First-principles data

- CoAg in R$\bar{3}$m, #166, magnetic ordering: ferromagnetic: mBEEF density of states within about 0.4 eV of the Fermi level 0.613 states/eV per atom, spin polarisation near the Fermi level -58.80 %, largest spin moment on one atom 1.978 μB
- niobium(IV) sulfide (NbS$_{2}$) in P6$_{3}$/mmc, #194, same cell size and shape as NbSe$_{2}$: optB88-vdW density of states within about 0.4 eV of the Fermi level 0.670 states/eV per atom
- ZnAuAg$_{3}$ in Cm, #8: HSEsol density of states within about 0.4 eV of the Fermi level 0.231 states/eV per atom
- Zr$_{5}$As$_{4}$ in P6$_{3}$/mcm, #193: DFT (PBEsol) density of states within about 0.4 eV of the Fermi level 0.534 states/eV per atom
- Ca$_{4}$CoNi$_{3}$Ga$_{8}$ in Cm, #8, same cell size and shape as Ba$_{4}$CoNi$_{3}$Ga$_{8}$: SG4 density of states within about 0.4 eV of the Fermi level 0.623 states/eV per atom
- Ti2TaMoGe2 in #26, in the Hf2TaMoGe2 lattice: vdW-DF-C09 density of states within about 0.4 eV of the Fermi level 0.454 states/eV per atom
- TaNb5C3Se6 in Cm: r2SCAN meta-GGA density of states within about 0.4 eV of the Fermi level 0.238 states/eV per atom
- ordered WGe$_{0.75}$Si$_{1.25}$ in Cm, #8: AM05 density of states within about 0.4 eV of the Fermi level 0.172 states/eV per atom
- pyrochlore bismuth iridate, (111) biaxial strain, ε = -1.5%: r2SCAN-L density of states within about 0.4 eV of the Fermi level 0.349 states/eV per atom, energy relative to the unstrained cell 6.362 meV/atom, mean in-plane stress, positive in tension -5.041 GPa
- La$_{5}$Zn$_{2}$Sn in I4/mcm, #140: DFT-LDA density of states within about 0.4 eV of the Fermi level 1.220 states/eV per atom
- zeta phase FeZn$_{13}$, (001) biaxial strain, ε = -1.2%: r2SCAN+rVV10 density of states within about 0.4 eV of the Fermi level 0.272 states/eV per atom
- LaMn$_{2}$Al$_{5}$ in I4/mmm, #139: r2SCAN meta-GGA density of states within about 0.4 eV of the Fermi level 0.450 states/eV per atom, largest spin moment on one atom 3.435 μB